| Formula | Case | Functional | Remark | NQCC C_Q for Ga-71 [MHz] |
|---|---|---|---|---|
| low-density a-InGaZnO4 model with ρ = 4.75 g·cm⁻³ | Ga atom (bonded to 4 O; 1.93 Å from the defect) at an O vacancy holding one H (charge +1; as H on metal; the missing O was bonded to 2 In and 1 Ga; nearest metals Ga at 1.9 Å, In at 2.4 Å, In at 2.9 Å, Zn at 3.3 Å and Zn at 4.0 Å) | LAK on r2SCAN geometries | such values missed their lab check; a learned potential made the glass | 20.6 |